Computed values

DFT-PBEsol predicts that Na substituting for In in zinc-blende InP (space group F-43m) (1 in 16) (remark: doubtful: the moment doesn't fit the electron count, so bands are partly filled on this k-mesh) has a net spin moment of the cell of 0.889 μB and a largest spin moment on one atom of 0.066 μB. DFT (LDA) predicts that Cd substituting for Mo in MoO3-II (space group P21/m) (1 in 8) (remark: doubtful: it includes the strain energy of another functional's geometry) has a substitution energy of 10.77 eV.